Within SevenNet-l3i5 (machine-learned potential), Zn₄CuIr₂ (space group Cmmm) is found to have an isotropic shear modulus μ (Hill approximation) of 54.82 GPa, a Hill Young's modulus EH of 147.8 GPa, a Poisson's ratio νH in the Hill approximation of 0.348, a polycrystalline longitudinal sound velocity of 4.588 km/s, a shear sound speed (polycrystalline) of 2.217 km/s and a Debye temperature ΘD from the average sound velocity of 300.2 K.
trirutile-type Bi₂MgO₆ (+1% biaxial strain in the (001) plane) was studied in PET-OMat-S (machine-learned potential), where its E(ε) − E(0) equals 1.527 meV atom⁻¹ and its average in-plane stress (tensile positive) equals 1.803 GPa.
high-pressure δ-V₂O₅ (+3% biaxial strain in the (010) plane) was studied in r2SCAN, where its E(ε) − E(0) equals 14.93 meV atom⁻¹ and its average in-plane stress (tensile positive) equals 7.532 GPa.
Within PET-OMAD-S (machine-learned potential), PtRhMo (space group I4mm) is found to have a compression modulus of 262 GPa.
Within PBEsol, InZn₂Rh₃ (space group P4/mmm) is found to have a compression modulus of 192 GPa.
MgGa2Se2Te2 (space group C2) (-1% biaxial strain in the (100) plane) was studied in PBEsol, where its minimum optical phonon frequency ω_min at the Γ point (imaginary modes negative) equals 56.24 1/cm, its relative permittivity εr (electronic contribution, averaged over directions) equals 8.237 and its zero-frequency electronic refractive index (directional average) equals 2.870.
Within PBEsol, NaNO2 (space group Imm2) is found to have a computed Eg^dir of 2.632 eV. Measurements on it find an optical gap of 3.14 eV (293 K).
AgCaSeBr (space group R-3m) was studied in LDA, where its cell volume per atom equals 25 Å³/atom.
BiMgBaH (space group P4/nmm) was studied in HSE06 (remark: without LO-TO splitting), where its top zone-centre optical mode equals 733 1/cm.
Within r2SCAN, IrCaGe₂ (space group R-3m) is found to have a cell volume per atom of 20 Å³/atom.
Rh3Ru (space group Pm-3m) was studied in PBEsol (remark: without LO-TO splitting), where its top zone-centre optical mode equals 222 1/cm.
BiLi₂Cs (space group Pmmn) was studied in HSE06, where its lattice constant a equals 4.900 Å, its unit-cell edge length b equals 7.650 Å, its lattice constant c equals 7.160 Å, its ρ equals 4.403 g/cc and its average nearest-neighbor distance ⟨dNN⟩ equals 3.063 Å.
Within PBEsol, Ag2AuCu5 (space group Cmmm) is found to have a formation enthalpy of 0.1 eV/atom.
Within r2SCAN, PbAuAgO₂ (space group C2/c) is found to have a hole effective mass mh* harmonically averaged over directions of 0.573 m_0.
Within r2SCAN, InAl₂Co₆Zr₃ (space group Immm) is found to have a net magnetization of 0.3 Bohr magnetons per atom.
PtW₃Hf₂ (space group R-3m) was studied in HSE06, where its elastic constant C33 equals 420.6 GPa, its elastic constant C44 equals 74.24 GPa, its Poisson's ratio νH in the Hill approximation equals 0.325, its polycrystalline longitudinal sound velocity equals 4.578 km/s, its shear sound speed (polycrystalline) equals 2.329 km/s and its Debye temperature ΘD from the average sound velocity equals 297.6 K.
PtWTa₆ (space group I4/mmm) was studied in LDA, where its mean density of states in a window of roughly ±0.2 eV centred on EF equals 0.581 states/eV per atom.
Ga₂AsTe (space group R-3m) was studied in r2SCAN, where its minimum optical phonon frequency ω_min at the Γ point (imaginary modes negative) equals 49.30 1/cm.
Within PBEsol, Al₃SbTe₂ (space group Immm) is found to have a cell volume per atom of 24 Å³/atom.
Within HISS, GaCuBa (space group P-6m2) is found to have a mean density of states in a window of roughly ±0.2 eV centred on EF of 0.643 states/eV per atom and a mean Fermi speed of 5.529 10⁵ m/s.
Within PBEsol, Ge₂Al₃GaO₈ (space group P1) is found to have a formation enthalpy of -2.2 eV/atom.
ErInCu4 (space group F-43m) was studied in WC, where its mean density of states in a window of roughly ±0.2 eV centred on EF equals 3.133 states/eV per atom, its electron spin polarization in an energy window around EF equals -89.06 % and its largest single-site spin moment (m_max) equals 2.515 μ_B.
BiRhCl6 (space group C2) was studied in rVV10, where its minimum optical phonon frequency ω_min at the Γ point (imaginary modes negative) equals -35.70 1/cm.
LuNaK₂F₆ (space group I4/m) (on the lattice of Rb2NaLuF6) was studied in PBEsol (remark: without LO-TO splitting), where its top zone-centre optical mode equals 477 1/cm.